Calculated properties

Task: estimate the DD-RSH-CAM result for the Re_{Ga} defect in wurtzite GaN (P6_3mc, no. 186).
Answer: distance from the Re atom to its nearest neighbour, N (charge +1) 1.91 Å, displacement of the Re atom from the lattice site (charge +1) 0.16 Å, distance from the Re atom to its nearest neighbour, N (charge 0) 1.98 Å and displacement of the Re atom from the lattice site (charge 0) 0.21 Å

Task: estimate the r2SCAN result for the Re_{Si} defect in alpha-Si3N4 (P31c, no. 159) (on the 6c site with 4 N neighbours at a mean 1.74 Å).
Answer: distance from the Re atom to its nearest neighbour, N (charge +2) 1.86 Å, displacement of the Re atom from the lattice site (charge +2) 0.15 Å, distance from the Re atom to its nearest neighbour, N (charge +1) 1.89 Å, displacement of the Re atom from the lattice site (charge +1) 0.22 Å, distance from the Re atom to its nearest neighbour, N (charge 0) 1.91 Å and displacement of the Re atom from the lattice site (charge 0) 0.34 Å